We ran DFT-r2SCAN on MgMnFe2C [P4/mmm] and found that its net spin moment is 0.00 μB per atom.

When Rb2Ce2PuS6 [C2/m] is calculated with r2SCAN+rVV10, the net spin moment is 0.55 μB per atom.

We ran r2SCAN+rVV10 on C10H18CoN2O8 [P2_1/c, No. 14] and found that its net spin moment is 0.08 μB per atom.

We ran DFT-r2SCAN on Mn5Pt6Al [Cmmm, No. 65] and found that its net spin moment is 0.00 μB per atom.

When Mn2CoIr9 [P4/mmm] is calculated with DFT-r2SCAN, the net spin moment is 0.00 μB per atom.

We ran DFT-r2SCAN on HfCoZn [Cmcm] and found that its net spin moment is 0.00 μB per atom.

We ran DFT-r2SCAN on Ni2MnAl [I4/mmm, No. 139] and found that its net spin moment is 1.21 μB per atom.

When MnF4 [P4_2/mnm, No. 136] is calculated with r2SCAN+U+rVV10, the net spin moment is 0.00 μB per atom.